DFT-PBEsol run on YAl3Ga2N6 (P3m1, trigonal), -3.6% biaxial strain in the (0001) plane finished: volume per atom = 9.1 Å³ per atom
RPBE run on rocksalt HfC, -2.4% biaxial strain in the (001) plane finished: lowest zone-center optical phonon frequency (negative if imaginary) = 386.7 cm⁻¹
DFT-PBE run on ordered Ba0.5Ca0.5TiO3 (P4/mmm, tetragonal) finished: formation enthalpy = -3.11 eV/atom
DFT (r2SCAN) run on TiNb4CN4 (C2/m, monoclinic), +3% uniaxial strain along [100] finished: longest N–neighbour distance in the first coordination sphere = 2.279 Å, strain averaged over the two transverse directions = -0.941 %
DFT (r2SCAN) run on Na3BiCo2O6 (C2/m, monoclinic) finished: magnetic moment per atom = 0.50 μB per atom
DFT (r2SCAN) run on NiAl (P4/nmm, tetragonal) finished: N(E) within ~0.2 eV of EF = 0.550 states/eV per atom, mean magnitude of the group velocity on the Fermi surface = 5.189 10⁵ m/s
MACE-MPA-0 (machine-learned potential) run on Si11C (Pm, monoclinic), -0.5% biaxial strain in the (001) plane finished: volume per atom = 18.6 Å³ per atom
r2SCAN+rVV10 run on ordered TaMoSe0.5Te3.5 (Pm, monoclinic), +1.5% biaxial strain in the (001) plane finished: volume per atom = 26.0 Å³ per atom